Calculated properties

zinc blende-structured BAs(110) covered by Cu(001)
functional: r2SCAN+rVV10
remark: this method failed its lab check
separation work: 2.13 J/m^2
work of adhesion Wad (at most 2γ_metal): 2.13 J/m^2
contact angle: 87 deg

tetragonal Ba3In2O6(001) on a cubic Ge(100) substrate
functional: r2SCAN+rVV10
minimum distance across the interface d_min: 2.00 angstrom
interfacial dipole: -2.88 eV

rhombohedral RbDyS2(10-14) on a tetragonal Cu2HgSiTe4(110) substrate
functional: r2SCAN+rVV10
ideal work of separation (W_sep): 0.47 J/m^2
minimum distance across the interface d_min: 2.21 angstrom
interfacial dipole: -1.39 eV

junction between Sr0.5Pb0.5HfO3 and KNbO3, (001) orientation, at the in-plane lattice constant of Sr0.5Pb0.5HfO3
functional: a dielectric-dependent hybrid with spin–orbit coupling
VBO (Sr0.5Pb0.5HfO3 relative to KNbO3): 0.467 eV
calculated bandgap of Sr0.5Pb0.5HfO3: 4.271 eV
calculated bandgap of KNbO3: 2.697 eV

NiSi(101)/Si(111), F interstitial at the interface, 1.95×10¹⁴ per cm²
functional: HSE06
remark: another sort of site lies lower; a lone dopant may differ; an idealized interface; the same calculation in r2SCAN failed its lab check
E(impurity at interface) − E(impurity in bulk Si): -1.86 eV
energy to transfer the dopant from the NiSi interior to the interface: -3.53 eV
impurity energy in bulk NiSi relative to bulk silicon: 1.66 eV
change in n-type Schottky barrier height (doped − undoped): 0.34 eV

Ti3In on amorphous SiO2
functional: r2SCAN with HSE06 band edges
remark: a learned potential made the glass; doubtful
p-SBH: 5.248 eV

Ti-terminated 211 MAX-structured Ti2GaC(0001) covered by W(110)
functional: r2SCAN+rVV10
separation work: 5.85 J/m^2
work of adhesion Wad (at most 2γ_metal): 5.85 J/m^2
contact angle: 60 deg
metal–substrate distance: 2.33 angstrom

Au2Bi contact on AlGaN2(000-1)
functional: r2SCAN
interfacial energy: 1.45 J/m^2

PtTe/PtSe2 monolayer
functional: r2SCAN+rVV10 with HSE06 band edges
remark: this method failed a lab check: a barrier's change between two contacts, against spectra
n-SBH: 0.885 eV
p-SBH: 0.856 eV

Pm-3m TiRe(110) on P-4m2 CdZnTe2(100) [zincblende (110)]
functional: r2SCAN+rVV10
minimum distance across the interface d_min: 2.52 angstrom
interfacial dipole: 0.54 eV

CuZn(110) on ZnWO4(010) (wolframite structure)
functional: r2SCAN+rVV10
remark: this method failed a lab check: a work of adhesion's change between two substrates
separation work: 0.71 J/m^2
work of adhesion Wad (at most 2γ_metal): 0.71 J/m^2
contact angle: 124 deg

a-B0.9Ti0.1O1.55 on GaAs
functional: r2SCAN
remark: a learned potential made the glass; this method failed its lab check
gate dielectric density: 1.670 g/cm3
optical permittivity of the dielectric: 2.120

C2/m SrBi2O4(100) on R-3m RbNdS2(10-14)
functional: r2SCAN+rVV10
ideal work of separation (W_sep): 0.40 J/m^2
minimum distance across the interface d_min: 2.59 angstrom
interfacial dipole: -0.19 eV

RhSi on Si(111), with segregated Ir
functional: r2SCAN with HSE06 band edges
remark: this method failed its lab check
n-SBH: 0.59 eV
p-SBH: 0.53 eV

monolayer α-In2Se3 (octahedral In down) on VTe2
functional: r2SCAN+rVV10
unrelaxed separation energy per unit area: 0.267 J/m^2
interlayer spacing at the contact: 3.561 angstrom
work function Φ of the contact: 4.828 eV
vacuum-level shift ΔE_vac upon sheet adsorption: -0.876 eV

P63/mmc Hf(0001) on Fm-3m Mg2Sn(111)
functional: r2SCAN+rVV10 with HSE06 band edges
remark: this method failed a lab check: a barrier's change between two metals on one substrate
n-SBH: -0.16 eV
p-SBH: 0.20 eV